Calculated properties

Within r²SCAN, an O vacancy with added Cl near the interface of amorphous SiO2 on amorphous InGaZnO4 (model 2) (0.5 Å into the amorphous InGaZnO4 from interface 1) (remark: one site in one model; includes a wider rearrangement of the stack; a lower structure may be missing; not checked against measurements) is found to have an energy released on binding a free Cl atom, with the Fermi level at the valence-band maximum of amorphous InGaZnO4 of 2.39 eV, an energy required to remove the Cl atom to a free atom, with the Fermi level at midgap of amorphous InGaZnO4 of 3.15 eV and a binding energy of Cl relative to a free Cl atom (positive if bound), Fermi level at the CBM of amorphous InGaZnO4 of 3.90 eV.